Relaxed structures from a DFT study of HNMe2 adsorbed on hydroxylated MgO(111), with 13.1 bridging OH per nm²

They can include metastable forms and reference structures, such as a clean host or a free molecule. Learned potentials proposed many of the starting structures, and made any amorphous part.

A slab (C2H31Mg36NO48), relaxed in r2SCAN+rVV10 with the first 36 atoms held:
118
Lattice="10.2758 0 0 -5.1379 8.8991 0 0 0 30" pbc="T T F"
H 0.854 1.482 5
H 5.992 1.482 5
H 3.423 2.966 5
H 8.561 2.966 5
H 0.854 4.449 5
H 5.992 4.449 5
H -1.714 5.932 5
H 3.423 5.932 5
H 0.854 7.415 5
H 5.992 7.415 5
H -1.714 8.898 5
H 3.424 8.898 5
O 0.855 1.48 5.954
O 5.993 1.48 5.954
O 3.424 2.963 5.954
O 8.562 2.963 5.954
O 0.855 4.446 5.954
O 5.993 4.446 5.954
O -1.714 5.929 5.954
O 3.424 5.929 5.954
O 0.855 7.412 5.954
O 5.993 7.412 5.954
O -1.714 8.896 5.954
O 3.424 8.896 5.954
Mg 2.567 1.48 7.016
Mg 7.705 1.48 7.016
Mg -0.002 2.963 7.016
Mg 5.136 2.963 7.016
Mg 2.567 4.446 7.016
Mg 7.705 4.446 7.016
Mg -0.002 5.93 7.016
Mg 5.136 5.93 7.016
Mg -2.57 7.413 7.016
Mg 2.567 7.413 7.016
Mg -0.002 8.896 7.016
Mg 5.136 8.896 7.016
O 4.279 1.48 8.234
O 9.418 1.481 8.235
O 1.711 2.963 8.235
O 6.849 2.964 8.235
O -0.858 4.447 8.235
O 4.28 4.447 8.234
O 1.71 5.929 8.236
O 6.849 5.93 8.235
O -0.858 7.412 8.236
O 4.28 7.412 8.234
O -3.427 8.897 8.234
O 1.71 8.895 8.233
Mg 0.854 1.48 9.448
Mg 5.993 1.48 9.446
Mg 3.424 2.964 9.447
Mg 8.562 2.965 9.449
Mg 0.853 4.445 9.449
Mg 5.993 4.446 9.447
Mg -1.715 5.928 9.449
Mg 3.425 5.928 9.446
Mg 0.855 7.413 9.445
Mg 5.993 7.414 9.447
Mg -1.717 8.897 9.446
Mg 3.423 8.896 9.446
O 2.565 1.481 10.661
O 7.704 1.478 10.652
O -0.001 2.968 10.664
O 5.136 2.962 10.658
O -2.567 4.45 10.663
O 2.572 4.446 10.657
O -0.005 5.925 10.665
O 5.138 5.928 10.661
O -2.574 7.417 10.657
O 2.567 7.412 10.657
O -0.003 8.895 10.657
O 5.135 8.895 10.658
Mg 4.278 1.478 11.876
Mg 9.413 1.48 11.876
Mg 1.708 2.96 11.876
Mg 6.851 2.959 11.875
Mg -0.861 4.442 11.9
Mg 4.281 4.443 11.883
Mg 1.71 5.93 11.867
Mg 6.847 5.926 11.874
Mg -0.857 7.412 11.867
Mg 4.278 7.41 11.876
Mg -3.431 8.895 11.882
Mg 1.71 8.896 11.878
O 0.852 1.476 12.94
O 5.986 1.477 12.94
O 8.553 2.949 12.937
O 3.416 2.96 12.945
O 5.991 4.443 12.94
O 3.414 5.923 12.942
O 0.852 7.408 12.934
O 5.993 7.405 12.944
O -1.716 8.885 12.942
O 3.423 8.889 12.94
O 0.858 4.447 12.954
O -1.717 5.933 12.954
H 8.551 0.049 13.892
H 3.439 0.063 13.893
H 0.794 1.505 13.891
H 6.043 1.496 13.892
H 3.477 2.948 13.896
H 8.547 2.948 13.895
H 6.053 4.407 13.891
H 1.155 4.495 13.859
H 3.475 5.974 13.893
H -1.825 6.21 13.861
H 0.855 7.411 13.888
H 5.954 7.448 13.896
H -0.832 4.492 14.634
N -1.013 4.186 15.588
H 0.847 3.242 15.682
H -2.732 5.368 15.699
C 0.25 3.949 16.262
C -1.816 5.185 16.266
H 0.849 4.865 16.413
H -1.296 6.15 16.408
H 0.07 3.51 17.247
H -2.105 4.822 17.256

A slab (C2H31Mg36NO48), relaxed in r2SCAN+rVV10 with the first 36 atoms held:
118
Lattice="10.2758 0 0 -5.1379 8.8991 0 0 0 30" pbc="T T F"
H 0.854 1.482 5
H 5.992 1.482 5
H 3.423 2.966 5
H 8.561 2.966 5
H 0.854 4.449 5
H 5.992 4.449 5
H -1.714 5.932 5
H 3.423 5.932 5
H 0.854 7.415 5
H 5.992 7.415 5
H -1.714 8.898 5
H 3.424 8.898 5
O 0.855 1.48 5.954
O 5.993 1.48 5.954
O 3.424 2.963 5.954
O 8.562 2.963 5.954
O 0.855 4.446 5.954
O 5.993 4.446 5.954
O -1.714 5.929 5.954
O 3.424 5.929 5.954
O 0.855 7.412 5.954
O 5.993 7.412 5.954
O -1.714 8.896 5.954
O 3.424 8.896 5.954
Mg 2.567 1.48 7.016
Mg 7.705 1.48 7.016
Mg -0.002 2.963 7.016
Mg 5.136 2.963 7.016
Mg 2.567 4.446 7.016
Mg 7.705 4.446 7.016
Mg -0.002 5.93 7.016
Mg 5.136 5.93 7.016
Mg -2.57 7.413 7.016
Mg 2.567 7.413 7.016
Mg -0.002 8.896 7.016
Mg 5.136 8.896 7.016
O 4.279 1.48 8.235
O 9.417 1.48 8.235
O 1.711 2.963 8.235
O 6.849 2.964 8.236
O -0.859 4.447 8.236
O 4.279 4.446 8.233
O 1.711 5.93 8.232
O 6.85 5.93 8.235
O -0.859 7.413 8.236
O 4.279 7.414 8.233
O -3.427 8.895 8.236
O 1.71 8.897 8.235
Mg 3.421 0 9.448
Mg 0.854 1.479 9.449
Mg 5.992 1.482 9.45
Mg 3.423 2.962 9.447
Mg 8.559 2.962 9.448
Mg 0.857 4.447 9.445
Mg 5.991 4.447 9.448
Mg -1.715 5.93 9.445
Mg 3.423 5.93 9.444
Mg 0.857 7.413 9.445
Mg 5.991 7.413 9.448
Mg 3.423 8.898 9.447
O 5.135 5.93 10.649
O 2.565 1.479 10.662
O 7.703 1.482 10.662
O -0.003 2.964 10.657
O 5.136 2.963 10.66
O 2.567 4.447 10.658
O 7.702 4.452 10.668
O 0.005 5.93 10.654
O -2.574 7.408 10.668
O 2.567 7.413 10.658
O -0.003 8.897 10.657
O 5.136 8.898 10.659
Mg 4.276 1.482 11.883
Mg 9.414 1.479 11.884
Mg 1.708 2.965 11.877
Mg 6.843 2.966 11.895
Mg -0.861 4.441 11.859
Mg 4.28 4.449 11.869
Mg 1.714 5.93 11.883
Mg 6.85 5.93 11.883
Mg -0.86 7.42 11.86
Mg 4.279 7.412 11.867
Mg -3.433 8.895 11.894
Mg 1.708 8.896 11.877
O 0.85 1.486 12.944
O 5.988 1.475 12.944
O 3.419 2.972 12.94
O 8.562 2.966 12.938
O 0.841 4.454 12.944
O 5.988 4.454 12.946
O 3.428 5.931 12.94
O 0.841 7.406 12.945
O 5.987 7.408 12.944
O -1.714 8.896 12.937
O 3.419 8.889 12.94
O -1.696 5.931 12.963
H -1.222 5.923 13.793
H 8.579 0.011 13.893
H 0.853 1.466 13.897
H 5.99 1.497 13.897
H -1.706 3.027 13.89
H 3.441 2.95 13.893
H 0.926 4.385 13.892
H 5.849 4.545 13.886
H 3.458 5.932 13.894
H 5.836 7.323 13.883
H 0.925 7.478 13.892
H -1.703 8.833 13.888
H -3.041 5.981 14.556
H 7.183 3.901 15.628
N -3.267 5.983 15.55
H -3.096 8.065 15.623
H -1.597 4.745 16.085
C -2.701 4.782 16.139
C -2.701 7.185 16.135
H -1.597 7.222 16.078
H 7.297 4.715 17.194
H -2.976 7.254 17.191

A slab (C2H31Mg36NO48), relaxed in r2SCAN+rVV10 with the first 36 atoms held:
118
Lattice="10.2758 0 0 -5.1379 8.8991 0 0 0 30" pbc="T T F"
H 0.854 1.482 5
H 5.992 1.482 5
H 3.423 2.966 5
H 8.561 2.966 5
H 0.854 4.449 5
H 5.992 4.449 5
H -1.714 5.932 5
H 3.423 5.932 5
H 0.854 7.415 5
H 5.992 7.415 5
H -1.714 8.898 5
H 3.424 8.898 5
O 0.855 1.48 5.954
O 5.993 1.48 5.954
O 3.424 2.963 5.954
O 8.562 2.963 5.954
O 0.855 4.446 5.954
O 5.993 4.446 5.954
O -1.714 5.929 5.954
O 3.424 5.929 5.954
O 0.855 7.412 5.954
O 5.993 7.412 5.954
O -1.714 8.896 5.954
O 3.424 8.896 5.954
Mg 2.567 1.48 7.016
Mg 7.705 1.48 7.016
Mg -0.002 2.963 7.016
Mg 5.136 2.963 7.016
Mg 2.567 4.446 7.016
Mg 7.705 4.446 7.016
Mg -0.002 5.93 7.016
Mg 5.136 5.93 7.016
Mg -2.57 7.413 7.016
Mg 2.567 7.413 7.016
Mg -0.002 8.896 7.016
Mg 5.136 8.896 7.016
O 4.28 1.48 8.234
O 9.417 1.48 8.236
O 1.71 2.963 8.236
O 6.849 2.963 8.236
O -0.858 4.447 8.236
O 4.28 4.446 8.235
O 1.71 5.929 8.236
O 6.849 5.928 8.234
O -0.857 7.412 8.234
O 4.279 7.413 8.234
O -3.428 8.898 8.231
O 1.711 8.896 8.235
Mg 0.854 1.481 9.445
Mg 5.992 1.48 9.448
Mg 3.424 2.963 9.447
Mg 5.992 4.445 9.447
Mg -1.713 5.927 9.447
Mg 3.423 5.93 9.447
Mg 0.856 7.412 9.447
Mg 5.992 7.413 9.442
Mg -1.715 8.897 9.443
Mg 3.423 8.895 9.447
Mg -1.713 2.965 9.452
Mg 0.852 4.446 9.452
O -2.574 7.418 10.641
O 2.568 1.479 10.659
O 7.704 1.478 10.66
O -0.002 2.963 10.664
O 5.136 2.962 10.66
O 2.568 4.446 10.66
O 7.708 4.444 10.667
O -0.002 5.926 10.667
O 5.135 5.931 10.657
O 2.567 7.412 10.66
O -0.003 8.897 10.657
O 5.136 8.894 10.659
Mg 4.277 1.477 11.882
Mg 9.418 1.48 11.87
Mg 1.71 2.962 11.871
Mg 6.847 2.963 11.883
Mg 4.279 4.447 11.877
Mg -0.866 4.459 11.915
Mg 1.711 5.93 11.882
Mg 6.85 5.932 11.861
Mg -0.861 7.412 11.862
Mg 4.283 7.413 11.882
Mg -3.427 8.895 11.869
Mg 1.711 8.896 11.878
O 8.562 0.001 12.941
O 0.853 1.482 12.939
O 5.99 1.481 12.943
O 3.419 2.965 12.941
O 8.559 2.958 12.948
O 0.859 4.446 12.948
O 5.988 4.45 12.932
O 3.424 5.932 12.942
O -1.728 5.952 12.944
O -4.278 7.413 12.942
O 0.852 7.418 12.933
O -1.719 8.892 12.942
H 0.886 1.425 13.89
H 5.989 1.468 13.896
H 8.617 2.841 13.892
H 3.442 2.932 13.893
H 0.929 4.346 13.894
H 6.005 4.463 13.884
H 3.435 5.927 13.896
H -1.891 6.217 13.852
H -4.188 7.379 13.891
H 0.83 7.406 13.886
H -1.735 8.799 13.892
H 3.44 8.862 13.893
H -2.37 4.476 15.116
H -0.161 5.771 15.132
N -1.989 6.346 15.947
C -2.619 5.035 16.022
C -0.537 6.261 16.035
H 6.572 5.152 16.059
H -0.114 7.266 16.074
H -2.34 6.935 16.692
H -2.301 4.447 16.898
H -0.184 5.699 16.914
